DFT results

OsPtAl2 in P4/mmm; DFT-r2SCAN; shear modulus G: 131 GPa; E-modulus: 332 GPa
tetragonal ordered InAs0.2P0.8 in I-4; r2SCAN+rVV10; shear modulus G: 33 GPa; E-modulus: 85 GPa
rhombohedral LiSc2HfO2N2 in R-3m; r2SCAN+rVV10; shear modulus G: 106 GPa; E-modulus: 261 GPa
orthorhombic RuWO4 in Cmmm; r2SCAN+U; shear modulus G: 103 GPa; E-modulus: 273 GPa
monoclinic SrCu10O6 in C2; r2SCAN+U; shear modulus G: 10 GPa; E-modulus: 30 GPa
orthorhombic Al2SeO6 in Pnnm; DFT-r2SCAN; shear modulus G: 119 GPa; E-modulus: 291 GPa
orthorhombic Cu5ZnPt2O8 in Cmmm; r2SCAN+U; shear modulus G: 33 GPa; E-modulus: 92 GPa
orthorhombic NH4GeBO4 in Pna2_1; DFT-r2SCAN; shear modulus G: 47 GPa; E-modulus: 116 GPa
V4CP3 in P63/mmc; DFT-r2SCAN; shear modulus G: 148 GPa; E-modulus: 359 GPa
kyawthuite (bismuth antimonate) in C2/c; r2SCAN+rVV10; shear modulus G: 70 GPa; E-modulus: 173 GPa
SrRh2Al4Si2 in P4/mmm; DFT-r2SCAN; shear modulus G: 71 GPa; E-modulus: 174 GPa
hexagonal Sc2BiTe in P-6m2; r2SCAN+rVV10; shear modulus G: 40 GPa; E-modulus: 101 GPa
orthorhombic Er2GaSi in Pmc2_1; r2SCAN+rVV10; shear modulus G: 66 GPa; E-modulus: 159 GPa
triclinic yttrium tungstate in P-1; DFT-r2SCAN; shear modulus G: 34 GPa; E-modulus: 88 GPa
orthorhombic Ta2W2Mo2C3N3 in Imm2; DFT-r2SCAN; shear modulus G: 275 GPa; E-modulus: 663 GPa
HfZrO4 in P21; DFT-r2SCAN; shear modulus G: 112 GPa; E-modulus: 287 GPa
ScNb2GeC in Cmcm; DFT-PBEsol; shear modulus G: 103 GPa; E-modulus: 260 GPa
orthorhombic Sc3ZnAl7Ge in Cmcm; DFT-r2SCAN; shear modulus G: 59 GPa; E-modulus: 146 GPa
monoclinic ordered Mn2Ga0.5Al2.5 in C2/m; DFT-r2SCAN; shear modulus G: 68 GPa; E-modulus: 165 GPa
Ag3Au2In in R32; DFT-r2SCAN; shear modulus G: 20 GPa; E-modulus: 56 GPa
orthorhombic SrPb2 in Pnma; DFT-r2SCAN; shear modulus G: 12 GPa; E-modulus: 31 GPa
KPb2MgZnV3O12 in I41/a; r2SCAN+U; shear modulus G: 45 GPa; E-modulus: 118 GPa
tetragonal V2O in P4_2/mnm; DFT-r2SCAN; shear modulus G: 111 GPa; E-modulus: 274 GPa
Pd5Au2In2 in Cmcm; DFT-r2SCAN; shear modulus G: 45 GPa; E-modulus: 123 GPa